Computed values

HSEsol predicts that Ti4NiAl7 (001) [Immm] (12.0 Å film) has a density of states within about 0.2 eV of the Fermi level of 0.427 states/eV per atom.